DFT results

According to PBEsol, CoMo2 [Fmmm] has a DOS within ~0.2 eV of EF of 0.577 states/eV per atom, a mean carrier speed at the Fermi energy of 4.915 10⁵ m/s, a Hill shear modulus of 85.05 GPa, an E_VRH of 231.6 GPa, a Poisson's ratio (Hill) of 0.361 and a longitudinal acoustic velocity (polycrystalline average) of 6.167 km/s.
According to PBEsol, Li2La2Sn3Se10 [I4/mmm] (at 4 GPa) has an a-axis length of 5.068 Å, a unit-cell parameter c of 29.32 Å, a volumetric mass density of 6.339 g/cm^3, an average nearest-neighbor distance ⟨dNN⟩ of 2.657 Å and a mean bond length between the Sn site and its 6 nearest neighbours of 2.649 Å.